At the r²SCAN+D3(BJ) level, CSe [No. 62] (at 1 GPa) shows an a of 7.732 angstrom, a unit-cell parameter b of 6.250 angstrom, a crystallographic density D_x of 3.180 g/cm³, an avg. NN distance r_NN of 1.668 angstrom, a smallest first-neighbour distance of carbon of 1.668 angstrom and a distance from C to its farthest first-shell neighbor of 1.668 angstrom.
At the r²SCAN+D3(BJ) level, N2S6V [No. 146] (+2.25% biaxial strain in the (0001) plane) shows an a of 5.643 angstrom, a crystallographic density D_x of 2.794 g/cm³, an avg. NN distance r_NN of 1.776 angstrom, a smallest first-neighbour distance of vanadium of 2.323 angstrom, a distance from V to its farthest first-shell neighbor of 2.330 angstrom and a lattice strain Δd/d_0 of the (0001) planes of -0.416 %.
According to r2SCAN meta-GGA, ordered In0.5Ga0.5P0.25As0.75 [No. 160] has an a of 4.123 angstrom, a unit cell dimension c of 40.66 angstrom, a crystallographic density D_x of 5.200 g/cm³, an avg. NN distance r_NN of 2.487 angstrom, a smallest first-neighbour distance of indium of 2.558 angstrom and a distance from In to its farthest first-shell neighbor of 2.639 angstrom.
At the r2SCAN meta-GGA level, ordered In0.5Al0.5P0.5As0.5 [No. 156] (-4.5% uniaxial strain along [1-100]) shows an a of 3.967 angstrom, a unit cell dimension c of 6.751 angstrom, a crystallographic density D_x of 4.336 g/cm³, an avg. NN distance r_NN of 2.417 angstrom, a smallest first-neighbour distance of aluminum of 2.362 angstrom and a distance from Al to its farthest first-shell neighbor of 2.476 angstrom.